Q: What does DFT-PBEsol give for the neutral Bi vacancy in eulytine (Bi$_4$Si$_3$O$_{12}$) (38-atom cell)?
A: The mean outward NN displacement Δr around the defect is 0.279 angstrom and the maximum host-atom displacement is 0.397 angstrom.

Q: What does DFT-PBEsol give for the (11-20) surface of PbSiC2 (R3m) (10.2 Å film)?
A: The average nearest-neighbor distance ⟨d$_{NN}$⟩ is 1.954 angstrom, the slab thickness between the outermost nuclei is 9.917 angstrom and the shortest interatomic distance is 1.796 angstrom.